Calculated properties

According to DFT-r2SCAN, Sm2Cu5Al5 (Pmmm) has a cell volume per atom of 16.4 Å3/atom. According to DFT-r2SCAN, CsAu$_{3}$Si$_{2}$ (No. 59) has a compression modulus of 73 GPa. At the HSEsol level, Y7ScIn8Te16 (R-3m) shows a magnetic moment of 0.00 μ_B/atom. At the HSE06+D3 level, CuSbAs2 (I-42d) shows a theoretical E$_{g}$^dir of 0.06 eV, a theoretical density of 6.02 g/cm3 and a signed distance to the hull of all other phases (positive above) of 145 meV/atom. According to DFT-r2SCAN, Ba$_{2}$Sr$_{2}$Au$_{3}$ (No. 199) has a magnetic moment of 0.00 μ_B/atom. At the r2SCAN+U level, HfV$_{3}$O$_{9}$ (No. 9) shows a magnetic moment of 0.00 μ_B/atom. According to r2SCAN+rVV10, Sc$_{4}$Bi$_{3}$Se (No. 65) has a cell volume per atom of 25.1 Å3/atom. At the DFT-r2SCAN level, a magnesium orthogermanate(001) slab (No. 74) shows a surface energy of 1.17 J/m2. At the DFT-r2SCAN level, the (001) surface of NaNdFeWO6 (P21) shows a surface energy of 0.77 J/m2. According to DFT-r2SCAN, SrAuIn$_{2}$ (No. 63) has a ΔE$_{f}$ of -0.64 eV per atom. According to DFT-r2SCAN, Hf$_{4}$C$_{3}$ (No. 12) has a magnetic moment of 0.00 μ_B/atom. According to DFT-r2SCAN, Pt$_{2}$CuSn (No. 139) has a cell volume per atom of 15.5 Å3/atom. According to r2SCAN+U, La2MgMnO6 (R-3) has a theoretical density of 6.45 g/cm3 and a signed distance to the hull of all other phases (positive above) of -76 meV/atom. At the DFT-r2SCAN level, Mo40B24P (P422) (no spin) shows a ΔE$_{f}$ of -0.34 eV per atom. At the DFT-r2SCAN level, a Ti$_{5}$VC$_{4}$(100) slab (No. 12) shows a surface energy of 1.76 J/m2. At the MS2 level, Mg$_{2}$NbN$_{3}$ (No. 15) shows a theoretical density of 4.92 g/cm3. At the DFT-r2SCAN level, a Zr$_{3}$Ga$_{2}$(301) slab (No. 127) shows a WF of 3.98 eV. According to r2SCAN+rVV10, neodymium diselenide (No. 14) has a theoretical density of 6.76 g/cm3 and a signed distance to the hull of all other phases (positive above) of -3 meV/atom. According to DFT-r2SCAN, Pt3DySi2 (No. 12) has a shear modulus of elasticity of 65 GPa and a Young's modulus of 173 GPa. According to DFT-r2SCAN, Zn$_{2}$GeSiN$_{4}$ (No. 31) has a magnetic moment of 0.00 μ_B/atom. At the DFT-r2SCAN level, double perovskite Sr$_{2}$InTaO$_{6}$ (face: (1 0 -2)) shows an E$_{surf}$ of the energetically most favourable (10$\bar{2}$) termination of 1.19 J/m2. According to DFT-r2SCAN, Ne$_{\mathrm{i}}$ in ε-Ag$_{3}$Sn (No. 59) has a relaxation volume of one Ne interstitial of 30.2 Å³ and a change in total magnetic moment of the cell on adding one Ne atom of 0.00 Bohr magnetons. At the HSEsol level, Cd24Be5GeSe30 (C2) shows a theoretical band-gap energy of 0.99 eV. At the r2SCAN+rVV10 level, a phosphorus trioxide(110) slab (No. 217) shows a surface energy of 0.07 J/m2.